| compound | theory | remark | log10 kf(200 °C) in s⁻¹ | log10 kf(300 °C) in s⁻¹ | log10 kf(400 °C) in s⁻¹ | log10 of the site-normalized backward rate constant in s⁻¹ at unit coverages, 300 °C |
|---|---|---|---|---|---|---|
| reaction W(cyclo[CCHCHCHCHCH])(C6H6)* → W(C6H6)* + cyclo[CCHCHCHCHCH]* on Si-terminated tetragonal WSi2(112) | harmonic transition-state theory on r2SCAN+rVV10//rev-vdW-DF2 | the same calculation in rev-vdW-DF2 missed its lab check on barriers | 10.6 | 11.1 | 11.4 | -4.5 |
| F-transfer step from adsorbed SiF₃ to the Ir(111) surface, SiF₃* → SiF₂* + F* | harmonic transition-state theory on rev-vdW-DF2 | this method missed its lab check on barriers | -3.1 | -0.3 | 1.7 | 9.3 |